Calculated properties

Formula & Symmetry & Case & Method & Remark & Result \\
\hline
amorphous InGaZnO_x (In/Ga/Zn molar ratio 3/2/1) & - & In atom (bonded to 6 O at 2.03 to 2.61 Å), defect-free, quenched sample 1 & LAK on r2SCAN geometries & such values missed their lab check, which had only other elements; a learned potential made the glass & indium-115 quadrupolar coupling C_Q -347 MHz \\
an SnS-type monolayer of SnTe & - & at +4% biaxial strain, in a form with the polar displacement turned along the zigzag axis, on the polar form's lattice & DFT (r2SCAN) & not checked against measurements & total-energy difference E − E(polar) 70.70 meV per 4-atom cell \\
reaction Mo(PhEt)2* + O* → Mo(cyclo[C(CHCH3)CHCHCHCHCH])(PhEt)* + OH* on Mo(111) & - & PhEt: ethylbenzene & harmonic transition-state theory on RPBE//rev-vdW-DF2 & - & log10 of the backward rate constant in site⁻¹ s⁻¹ at 300 °C and unit coverages -14.5 \\
gaseous BBr2NHNH2 & - & - & ωB97X-D3(BJ) & - & dipole moment μ 1.60 D \\
Os & P63/mmc & dissolved Ru & DFT (r2SCAN) & this method missed its lab check on differences between solutes & equilibrium activation enthalpy of vacancy-assisted diffusion, with its most stable site as the zero of energy 6.45 eV \\
an extra H atom in amorphous Ta50N32O18 & - & in one cell, at the most stable site, with nearby atoms Ta 1.93, Ta 2.01, Ta 2.07 Å away, without zero-point energy & DFT (r2SCAN) & not checked against measurements; a learned potential made the glass & solution energy per atom at the most stable site relative to H2 gas -0.68 eV \\
α-cristobalite SiO2(101) surface with a single-silanol density of 4.9 nm⁻² & - & reaction O-Hf(C5H5)(NMe2)2* + iPrOH → O-Hf(C5H5)(NMe2)(OiPr)* + HNMe2 (co-reactant's ligand exchange; following O-H* + HfCp(NMe2)3 → O-Hf(C5H5)(NMe2)2* + HNMe2; the grafted Hf is bonded to one O of the surface), 1.63 nm² cell & rev-vdW-DF2//r2SCAN+rVV10 & r2SCAN+rVV10 missed its lab check on barriers; a higher saddle may lie on the way; a lower path may exist; other bonds change too & activation energy of the reverse reaction starting from the adsorbed products 1.14 eV \\
V_O defect in amorphous In-Ga-Zn oxide, In/Ga/Zn = 2/1/3 & - & 162-atom sample no. 2 & HISS + transition-state theory with r2SCAN prefactors & a learned potential made the glass; not checked against measurements; corrected for the glass's own relaxation & lg(D / cm² s⁻¹) at 100 °C for q = +2 -13.6; lg(D / cm² s⁻¹) at 200 °C for q = +2 -10.8; lg(D / cm² s⁻¹) at 300 °C for q = +2 -9.0; lg(D / cm² s⁻¹) at 400 °C for q = +2 -7.7 \\
SiF4 adsorbed on bare monoclinic ZrO2(-111) & - & coverage 0.75 per nm², intact & RPBE-D3//r2SCAN+rVV10 & not checked against measurements; at best metastable, as a reacted form is lower in r2SCAN+rVV10 & binding energy to the surface (negative if bound) -1.22 eV \\
Si & - & complex of substitutional Se and substitutional As, net spin 0 μB at charge +1 and 1 μB at charge 0 & HISS & - & offset ΔQ of the potential energy curve minima for charge states +1 and 0 0.72 amu^½ Å; max. atomic displacement, +1/0 0.04 angstrom \\
amorphous Si3N4 with 4.3 NH2/nm² and 4.3 NH/nm² & - & band of the N-H stretch of hydrogen-bonded NH bonded to two Si (2 modes per cell), 1.2 nm² cell & r2SCAN+rVV10 & one small patch, and a learned potential made the glass & mean bond distance of the stretching bonds 1.015 angstrom; Cartesian harmonic force constant k coupling the two atoms along their bond 39.7 eV/Å²; H···N hydrogen-bond length 2.07 angstrom \\
gas-phase reaction GaH2(OSiMe3) → GaH + SiMe3(OH) & - & - & transition-state theory on CCSD(T)//PBE0-D3(BJ) & not checked against measurements & log10 of the high-pressure-limit rate constant in s⁻¹ at 200 °C -12.8; log10 of the high-pressure-limit rate constant in s⁻¹ at 300 °C -8.1; log10 of the high-pressure-limit rate constant in s⁻¹ at 400 °C -4.9 \\
the reaction Ru(CH3)Cp(CO)2* + O* → Ru(CH3)Cp(CO)* + CO2* on Ru(0001) & - & - & r2SCAN+rVV10//rev-vdW-DF2 & this method puts whole depositions too far uphill & surface reaction energy ΔE, each adsorbate in its own cell 0.87 eV \\
monoclinic HfO2 & - & complex of H in an interstitial position and Al on the Hf site, net spin 1 μB at charge -1 and 0 μB at charge -2, in a metastable form at charge -1 & DD-r2SCAN & one charge is never the lowest (negative U); it has rearranged away from the named sites; one vibration describes it poorly; the host also self-traps holes; such values missed their lab check & FWHM at 0 K of the luminescence from hole capture by a centre of charge -2 0.56 eV \\
initially clean (0001) facet of α-phase Al2O3 with HBr adsorbed to a surface density of 5.1 × 10¹⁴ molecules/cm² & - & reaction HBr(g) → HBr(surface, split or whole), 1.37 nm² cell & RPBE//r2SCAN+rVV10 & not checked against measurements & average reaction energy from zero to this coverage -1.56 eV; mean ΔE_rxn from 2.9 nm⁻² up to this coverage -1.37 eV \\
2H-MoSe2 (P63/mmc) containing 2.0×10²¹ cm⁻³ substitutional Ta_Mo defects (12.5% of Mo sites) & - & bulk layered crystal, periodic array of neutral dopants, at the undoped r2SCAN+rVV10 lattice, no spin-orbit coupling & r2SCAN on r2SCAN+rVV10 geometries & not checked against measurements; the sampled k-points may miss some valleys & E_VBM − EF of the pure host at equal hole concentration with a homogeneous compensating background charge 0.464 eV \\
NiSi2 & Fm-3m & isolated [110] nanowire with a diameter of 1.02 nm, made, 24 atoms per repeat, as Ni8Si16 & PBEsol on rescaled r2SCAN geometries & not checked against measurements & energy per atom relative to the bulk crystal at 0 K 0.509 eV atom⁻¹; (E − E_bulk)/A at 0 K (A the nominal surface area) 1.60 J m-2 \\
the gas-phase dissociative electron attachment e⁻ + CHBr3 → CBr3 + H⁻ & - & - & B2GP-PLYP-D3(BJ)//ωB97X-D3(BJ) & not checked against measurements & thermodynamic threshold energy at 0 K 3.37 eV \\
near-interface N vacancy in Si3N4/Si(111) & - & 4.2 Å into the amorphous Si3N4 from interface 2, at a site bonded to 3 Si & HISS & one site in one model; one charge is only metastable; includes a wider rearrangement of the stack; not converged with the cell's size; the same calculation in HSE06 missed its lab check & (0/-1) charge transition level above the Si VBM 2.07 eV \\
bare Rh(111) surface & - & C atom (in C8H10O2Ru; bonded to 2 H, C and Ru; one of 2 alike) of the adsorbed product of the step Ru(dmbd)(CO)3 → Ru(dmbd)(CO)2* + CO* (dmbd = 2,3-dimethylbutadiene), coverage 1.01 per nm² & RPBE ΔSCF on r2SCAN+rVV10 geometries & its lab check passed, but had no case like this; the product may have lower forms; a charge-transfer final state, so the main line may lie higher & BE(C 1s) relative to the Fermi edge with single-line experimental calibration 283.36 eV \\
Sn(NH2)2 + H⁺ + 2e⁻ channel in the electron ionization of gas-phase SnH(NH2)2 & - & - & B2GP-PLYP-D3(BJ)//ωB97X-D3(BJ) & not checked against measurements & thermodynamic threshold energy at 0 K 14.49 eV \\
wurtzite Al0.67Sc0.33N with Gd on 4.17% of the cation sites & - & stress-free, one quasi-random Al30Sc16Gd2N48 cell & HSE06 on r2SCAN+rVV10 geometries & this method missed its lab check; 4f levels left out & computed band gap (counting any defect levels) 4.43 eV \\
freestanding (01-12)-oriented α-Ga2O3 (corundum structure, R-3c) film 4 cation layers thick & - & indexed on a 5.0 × 5.0 × 13.4 Å cell, bare & HSE06 on r2SCAN+rVV10 geometries & this method missed its lab check; the k-mesh can miss a band edge & bulk-referenced ionization potential (average of the two surfaces) 7.85 eV \\
gaseous ZrCpF3 & - & name: (cyclopentadienyl)trifluorozirconium & binary-encounter-Bethe (BEB) theory on Hartree-Fock orbitals with an ωB97M-V threshold & not checked against measurements; Hartree-Fock's electronic state may differ from DFT's & k_ion (Maxwellian electrons, kBT = 2 eV) 2.8e-16 m³/s; k_ion (Maxwellian electrons, kBT = 3 eV) 2.2e-15 m³/s; k_ion (Maxwellian electrons, kBT = 5 eV) 1.5e-14 m³/s; k_ion (Maxwellian electrons, kBT = 10 eV) 8.7e-14 m³/s \\